Calculated properties

formula & case & functional & shortest adsorbate-surface F(ads)···Pd(surf) contact (non-bonded) [Å] & largest S-F bond length change upon adsorption [Å] \\
\hline
SF6 adsorbed on bare Pd(111) & coverage 0.95 per nm², intact & r2SCAN+rVV10 & 2.97 & 0.006 \\